MACE-MPA-0 (machine-learned potential) gives orthorhombic ScMnGe (space group Pnma, orthorhombic) (remark: not the ground state) a Θ_D (elastic) of 396.2 K.
MACE-MPA-0 (machine-learned potential) gives monoclinic Ba2Zr3O8 (space group C2/m, monoclinic) a Θ_D (elastic) of 345.5 K.
HSE gives monoclinic BaSrCuAsO (space group Pm, monoclinic) a Θ_D (elastic) of 284.3 K.
GGA-PBEsol predicts that orthorhombic La2NiGaSi2 (space group Imm2, orthorhombic) has a Θ_D (elastic) of 327.8 K.
HSE gives triclinic Hg2ZnCd3S2Se4 (space group P1, triclinic) a Θ_D (elastic) of 196.1 K.
r²SCAN gives InPd4Sb3 (space group Imm2) a Θ_D (elastic) of 231.0 K.
SevenNet-l3i5 (machine-learned potential) predicts that tetragonal Ni4Pt4Cu (space group I4/mmm, tetragonal) has a Θ_D (elastic) of 265.9 K.
GGA-PBEsol gives tetragonal NbNiAl2 (space group P4/mmm, tetragonal) a Θ_D (elastic) of 505.4 K.
r²SCAN predicts that tetragonal HfZr2SnO8 (space group P-42m, tetragonal) has a Θ_D (elastic) of 384.4 K.
GGA-PBEsol predicts that SrNi2ZnF8 (space group Cmmm) has a Θ_D (elastic) of 359.1 K.
SOGGA11 gives monoclinic Sr2GaSiN (space group P2_1/m, monoclinic) a Θ_D (elastic) of 315.6 K.
GGA-PBEsol predicts that monoclinic Ti4CO5 (space group C2/m, monoclinic) has a Θ_D (elastic) of 670.0 K.
HSE gives orthorhombic ZrNbSb (space group Fmmm, orthorhombic) a Θ_D (elastic) of 287.5 K.
PET-OMat-S (machine-learned potential) predicts that cubic Mn4FeRh7Si4 (space group P-43m, cubic) has a Θ_D (elastic) of 374.6 K.
GGA-PBEsol predicts that Nb4VC5 (space group C2/m) has a Θ_D (elastic) of 792.1 K.
GGA-PBEsol gives orthorhombic TaNbNi (space group Fmmm, orthorhombic) a Θ_D (elastic) of 339.3 K.
MACE-MPA-0 (machine-learned potential) gives Ba2SrLa4O9 (space group R3) a Θ_D (elastic) of 281.1 K.
PET-OMAD-S+D3(BJ) (machine-learned potential) gives Sb4Te4Se3S (space group P1) a Θ_D (elastic) of 176.8 K.
GGA-PBEsol gives Hf2CuGe (space group P21/m) a Θ_D (elastic) of 310.0 K.
r²SCAN gives tetragonal CaZrNbVO8 (space group I-4m2, tetragonal) a Θ_D (elastic) of 484.1 K.
GGA-PBEsol predicts that tetragonal MgTaRh2 (space group P4/mmm, tetragonal) has a Θ_D (elastic) of 304.4 K.
GGA-PBEsol predicts that hexagonal YAlCO (space group P6_3mc, hexagonal) has a Θ_D (elastic) of 666.8 K.
MACE-MPA-0 (machine-learned potential) predicts that orthorhombic ZnHf2O5 (space group Cmcm, orthorhombic) has a Θ_D (elastic) of 364.8 K.
r²SCAN gives orthorhombic CsYLuBr7 (space group Amm2, orthorhombic) a Θ_D (elastic) of 185.4 K.